Task: estimate the r²SCAN with spin–orbit coupling result for Ra3Mn2O8 [R-3m].
Answer: magnetic anisotropy constant -0.038 MJ/m³ and magnetic anisotropy energy -0.026 meV per magnetic atom

Q: What does DFT-r2SCAN give for CdIr₂Se₄ [No. 227]?
A: The field gradient Vzz (Ir) is -11.8 ×10²¹ V/m², the field gradient's asymmetry (Ir) is 0.00, the quadrupole coupling size (Ir) is 233 MHz and the highest NQR line (Ir) is 117 MHz.

Task: estimate the r²SCAN+rVV10 result for CaLa₅Bi₆ [No. 12].
Answer: states at Fermi level with spin-orbit coupling 0.31 per eV per atom

Q: What does r²SCAN with spin–orbit coupling give for Sc₆CrSb₂ [No. 189]?
A: The orbital moments (spins along c, Cr) is -0.013 μB, the orbital moments (spins along c, Sb) is 0.002 μB, the orbital moments (spins along a, Cr) is -0.013 μB and the orbital moments (spins along a, Sb) is 0.002 μB.

Task: estimate the r²SCAN+rVV10 result for C₁₂H₁₆N₄Na [No. 15].
Answer: energy above hull 154 meV/atom and cohesive energy 4.64 eV/atom

Task: estimate the DFT-r2SCAN result for the 197Au Mössbauer spectrum of Nb4AuC2Se [P-6m2].
Answer: quadrupole splitting (Au) -3.70 mm/s, field gradient Vzz (Au) -34.9 ×10²¹ V/m² and field gradient's asymmetry (Au) 0.00

Q: What does HSE06 with spin–orbit coupling give for hole-type charge carriers in Ba₂ZnSbP [No. 11]?
A: The Seebeck coefficient at 600 K (doping 1e+21 per cm³) is 4 μV/K.

Q: What does DFT-r2SCAN give for CrO(SeO₄) [No. 2]?
A: The rms displacement at 298 K (Cr, a) is 0.072 Å, the rms displacement at 298 K (Cr, b) is 0.072 Å, the rms displacement at 298 K (Cr, c) is 0.053 Å, the rms displacement at 298 K (Se, a) is 0.066 Å, the rms displacement at 298 K (Se, b) is 0.066 Å and the rms displacement at 298 K (Se, c) is 0.066 Å.